First-principles data

Q: What does GGA-PBE give for PtPdAuIn in Pmm2, no. 25 (biaxially strained by +0.5% in the (001) plane)?
A: The average DOS within approximately ±0.2 eV of the Fermi level is 0.293 states/eV per atom, the avg. Fermi velocity vF is 8.173 10⁵ m/s, the strain-induced change in total energy is 0.560 meV/atom and the mean biaxial stress (tension positive) is 0.990 GPa.

Task: estimate the SevenNet-0 (machine-learned potential) result for RuNi in R-3m, no. 166 (biaxially strained by +2% in the (0001) plane).
Answer: strain-induced change in total energy 14.18 meV/atom and mean biaxial stress (tension positive) 8.759 GPa